{"compound": "decomposition of adsorbed SiF(CH3)2 to adsorbed SiFCH3 and adsorbed CH3 on the Ru(0001) surface", "method": "r2SCAN+rVV10//rev-vdW-DF2", "remark": "the same calculation in rev-vdW-DF2 missed its lab check", "activation energy from the adsorbed reactant [eV]": 0.23}
{"compound": "the reaction cyclo[C(CH3)CH2CH2CH2CH2CH2]* → cyclo[C(CH3)CH2CH2CH2CH2CH]* + H* on Mo(110)", "method": "optB88-vdW//rev-vdW-DF2", "remark": "the same calculation in rev-vdW-DF2 missed its lab check", "activation energy from the adsorbed reactant [eV]": 0.20}